DFT results

PbTiO₃ (R3m) (with the lattice vectors of BaTiO₃) was studied in HSEsol, where its computed smallest valence-to-conduction band gap at the same k-point equals 3.581 eV. SnF4 (I4/mmm) was studied in r2SCAN+rVV10, where its computed smallest valence-to-conduction band gap at the same k-point equals 4.114 eV. Na2PtC2 (P-3m1) was studied in PW91, where its computed smallest valence-to-conduction band gap at the same k-point equals 0.406 eV. Within HSEsol, Li₅HfP₃ (C2/c) is found to have a computed smallest valence-to-conduction band gap at the same k-point of 1.710 eV.